1. Zr2Pt2AlSb (space group I-42d), holes: r²SCAN + spin-orbit coupling (remark: The undoped crystal's own electrons and holes change the coefficient by 10 μV/K or more up to 10¹⁸ per cm³ at 900 K, and the second set's often at heavier doping and lower temperature too. Those values hang on the gap, and on giving electrons and holes the same relaxation time. HSE06 gives these bands a gap of 1.33 eV) thermoelectric power (TEP) at 900 K with doping of 1e+18 per cubic centimetre 380 μV/K, thermoelectric power (TEP) at 900 K with doping of 1e+19 per cubic centimetre 551 μV/K, thermoelectric power (TEP) at 900 K with doping of 1e+20 per cubic centimetre 360 μV/K, thermoelectric power (TEP) at 900 K with doping of 1e+21 per cubic centimetre 170 μV/K
2. InP3 (space group R-3m): r²SCAN + spin-orbit coupling (remark: The undoped crystal's own electrons and holes change the coefficient by 10 μV/K or more up to 10²¹ per cm³ at 300 K, up to 10²¹ at 600 K and up to 10²¹ at 900 K, and the second set's often at heavier doping and lower temperature too. Those values hang on the overlap, and on giving electrons and holes the same relaxation time. r2SCAN can close a real gap. HSE06 gives these bands no gap) conductivity-to-relaxation-time ratio (undoped, a direction, 300 K) 60 ×10¹⁸ per Ω m s, conductivity-to-relaxation-time ratio (undoped, a direction, 600 K) 64 ×10¹⁸ per Ω m s, conductivity-to-relaxation-time ratio (undoped, a direction, 900 K) 68 ×10¹⁸ per Ω m s, intrinsic c-axis conductivity normalised by the relaxation time τ at 300 K 63 ×10¹⁸ per Ω m s, intrinsic c-axis conductivity normalised by the relaxation time τ at 600 K 64 ×10¹⁸ per Ω m s, intrinsic c-axis conductivity normalised by the relaxation time τ at 900 K 66 ×10¹⁸ per Ω m s
3. TaTeO5 (space group P1): r²SCAN largest squared electromechanical coupling factor for thickness-shear vibration 5.8 %, maximum effective transverse piezoelectric coefficient e31,f 1.71 C/m2, maximum thin-film energy harvesting figure of merit 18.7 GPa
4. MoTe2 (space group P-6m2): r²SCAN and r²SCAN+rVV10 largest linear electro-optic coefficient 0.18 pm/V, maximum electro-optic figure of merit n³r 12.4 pm/V, maximum n³r/ε with ε along the applied field 0.75 pm/V